{"compound": "YNiAl3", "space_group": "Pnma", "system": "r²SCAN geometry, b < a < c setting", "method": "r2SCAN with spin–orbit coupling + Boltzmann transport with a constant mean free path", "remark": "not checked against measurements", "Δρ⊥/ρ0 (orbital, averaged over three axes, Bλ = 100 T·nm) [%]": 3.5, "Δρ⊥/ρ0 (orbital, averaged over three axes, Bλ = 1000 T·nm) [%]": 67, "orbital magnetoresistance with field parallel to current (average of three axes, B times mean free path = 100 T nm) [%]": 0.62, "orbital magnetoresistance with field parallel to current (average of three axes, B times mean free path = 1000 T nm) [%]": 9.0}
{"compound": "the intermediate in the aqueous oxidation of the Si-H bond of SiH(SiH3)2-H (a cluster model of silicon) by H2O2 with F⁻", "system": "3 further explicit waters, etchant at 1 mol/L, its parts already together, multistep oxidation; at this point: adduct", "method": "ωB97M-V/SMD//B3LYP-D4", "WBI(Si–H_leaving)": 0.91, "intrinsic atomic orbital (IAO) charge on the Si center [e]": 0.49, "net atomic charge of the leaving H from IAO population analysis [e]": -0.16, "Wiberg index of the Si–F bond just formed": 0.26}
{"compound": "S vacancy in the near-interface region of amorphous SiO2 on a single MoS2 layer", "system": "1.5 Å into the monolayer MoS2 from interface 1, total charge 0, reaction: the S vacancy + H2 → 2 H on its cations", "method": "RPBE", "remark": "one path at one site in one model; not checked against measurements", "forward energy barrier [eV]": 0.94, "reverse barrier [eV]": 0.81, "energy change of the reaction (products minus reactants) [eV]": 0.13}
{"compound": "alpha-Al2O3", "space_group": "R-3c", "system": "P on Al's site, in its lowest form at each charge", "method": "HSE06", "remark": "not checked against measurements", "V_rel (q = 0) [Å^3]": 7.3, "dE_f/dε for biaxial strain in the (001) plane, tension positive, q = 0 [meV/%]": -73, "∂E_form/∂ε for [100] uniaxial loading with free lateral relaxation, tensile strain positive, charge 0 [meV/%]": -26}
{"compound": "reaction Ir(EtCp)(cod)(g) + 81/2 H2O2(g) → Ir(s) + 15 CO2(g) + 51 H2O(g)", "system": "cod: 1,5-cyclooctadiene", "method": "ωB97M-V with measured sublimation enthalpies", "remark": "this method missed its lab check", "heat of reaction at 298 K (ΔH) [eV]": -131.67}
{"compound": "a-Si3N4 with an areal density of 4.3 per nm² for NH2 and 4.3 per nm² for NH", "system": "reaction N-H* + Hf(NMe2)4 → N-Hf(NMe2)3* + HNMe2 (Hf(NMe2)4 = tetrakis(dimethylamido)hafnium) at a full inhibitor layer of pivalic acid (bound by tBuCOOH + NH2* → C5H9O2* + NH3; 3.4 per nm²), 1.16 nm² surface unit cell", "method": "rev-vdW-DF2//r2SCAN+rVV10", "remark": "not checked against measurements; from a constrained structure, not a true saddle; its edge-sharing tetrahedra may be unusually reactive; one patch of a glass that a learned potential made; the slab has a lower form", "transition-state level, with the zero of energy at the separated reactants [eV]": 9.15, "Ea from the adsorbed state [eV]": 9.73, "shift of the transition-state energy by the inhibitor, inhibited less uninhibited surface, each at its best site [eV]": 9.78}
{"compound": "single Ni adatom on θ-TaN(0001), with a full layer of NH in the places of the next N", "system": "before reaction with the surface", "method": "PBEsol", "remark": "the same calculation in r2SCAN+rVV10 missed its lab check; an idealized termination", "binding energy relative to the free atom (positive = bound) [eV]": 3.28}
{"compound": "gaseous Li(OH)", "system": "name: hydroxolithium", "method": "ωB97M-V//ωB97X-D3(BJ)", "contribution of oxygen 2p atomic orbitals to the molecular orbital that loses an electron on vertical ionization [%]": 98, "hole-orbital RMS radius (vertical ionisation) [Å]": 1.0}
{"compound": "cleavage of the Si–Sn bond by HF in water for the SiH2(OH)-SnH3 cluster model of SiGeSn", "system": "explicit solvation by 3 further H2O, 1 mol dm⁻³ etchant, by an associative mechanism", "method": "ωB97M-V/SMD//B3LYP-D4", "remark": "this method missed its lab check", "ΔE‡_elec(gas) contribution to ΔG‡ (25 °C) [kJ mol⁻¹]": 17.1, "continuum solvation contribution to the Gibbs energy of activation at 25 °C [kJ mol⁻¹]": -23.2, "zero-point energy contribution to the Gibbs free energy of activation at 25 °C [kJ mol⁻¹]": 10.8, "thermal enthalpy contribution to the Gibbs free energy of activation at 25 °C [kJ mol⁻¹]": -1.0, "−TΔS‡ at 25 °C [kJ mol⁻¹]": 52.2}
{"compound": "fluorinated m-HfO2(-111) slab with 18.3 F atoms per nm² of surface", "system": "surface Hf atom (bonded to 4 F and O, and to 2 N of the adsorbate; 0.1 Å below the adsorbate-free surface's top heavy atom) beside intact adsorbed SiMe2(NMe2)2, adsorption density 0.76 nm⁻²", "method": "PBEsol ΔSCF on r2SCAN+rVV10 geometries", "remark": "its lab check passed, but had no case like this; the surface is metastable, as it has a lower form; its calibration, in a metal, may not carry over; a bond of the surface opens; less sure for a transition metal in a compound", "hafnium 4f7/2 ionisation energy referred to the adsorbate-free surface's vacuum level after calibration against a single measured line [eV]": 24.40}
{"compound": "AlMe3 adsorbed on α-quartz SiO2(10-10) with 7.6 vicinal silanols per nm²", "system": "coverage 0.76 per nm², intact", "method": "r2SCAN+rVV10", "remark": "this method missed its lab check", "Ead with ½ E(Al2Me6) as the gas-phase reference [eV]": -0.59}
{"compound": "uncharged 180° domain wall in an SnS-type monolayer of GeS", "system": "started between two rows, two walls per 6 cells", "method": "LDA", "remark": "not checked against measurements; the wall may be at a saddle, and functionals differ widely", "σDW (negative if stripe domains are more stable) [meV/Å]": 54.09, "maximum polar displacement within a domain as a fraction of the single-domain value": 0.79}
{"compound": "pair of neutral K and Mo atoms in vacuum", "system": "for the lowest-energy unrestricted determinant found", "method": "scalar-relativistic r2SCAN", "⟨S^2⟩ at 0.6 Å separation": 0.76, "⟨S^2⟩ at 0.7 Å separation": 0.76, "⟨S^2⟩ at 0.8 Å separation": 0.76, "⟨S^2⟩ at 0.9 Å separation": 0.75, "⟨S^2⟩ at 1 Å separation": 3.76, "⟨S^2⟩ at 1.1 Å separation": 3.76}
{"compound": "O vacancy near the interface of a HfO2 and SiO2 bilayer on Si(001), HfO2 outermost", "system": "1.3 Å inside the a-SiO2 layer, measured from interface 4 at the lower Si (001) face, site with 2 Si neighbours", "method": "HISS", "remark": "one site in one model; shallow levels aren't counted", "stable charge state throughout the Si band gap [e]": 0.00}
{"compound": "Hf0.5Zr0.5O2:Sr (Pca2₁, 3.12% cation-site substitution, 1.56% of O sites vacant for charge balance)", "system": "σ = 0, one Zr16Hf15SrO63 SQS supercell, coherent polarization reversal with polar/spacer layer exchange", "method": "r2SCAN+rVV10", "remark": "not checked against measurements", "barrier height for polarization switching [meV per formula unit]": 56.9, "energy difference between the reversed and initial states at fixed dopant positions [meV per formula unit]": 20.2, "spontaneous polarization Ps (half the switched charge along c) [μC/cm2]": 48.9}
{"compound": "gas-phase DI channel e⁻ + CF3OCF=CF2 → 2e⁻ + CF3OCFCF + F⁺", "system": "parent molecule: perfluoro(methyl vinyl ether)", "method": "PBE0-D3(BJ)//ωB97X-D3(BJ)", "thermochemical reaction threshold ΔE(0 K) [eV]": 22.81}